* amorphous InGaZnO4 of low density (5.53 g/cm³), O atom (bonded to 3 In and 1 Zn; 3.79 Å from the defect) at an O vacancy holding two H (charge +2; as one H on metal and a hydroxyl; the missing O was bonded to 1 In, 1 Ga and 1 Zn; nearest metals Zn at 1.9 Å, In at 2.1 Å, Ga at 2.7 Å, Zn at 3.4 Å and Zn at 3.4 Å): r2SCAN (remark: such values missed their lab check; a learned potential made the glass) ¹⁷O C_Q 2.28 MHz, asymmetry η_Q of the quadrupole coupling tensor 0.59